Computed values

| Compound | Space group | Functional | States at the Fermi level per eV per atom of its element (Y 4d) | States at the Fermi level per eV per atom of its element (In 5s) | States at the Fermi level per eV per atom of its element (In 5p) | States at the Fermi level per eV per atom of its element (Sn 5s) | States at the Fermi level per eV per atom of its element (Sn 5p) |
|---|---|---|---|---|---|---|---|
| InSnY | P3m1, #156 | DFT-r2SCAN | 0.12 | 0.016 | 0.057 | 0.014 | 0.036 |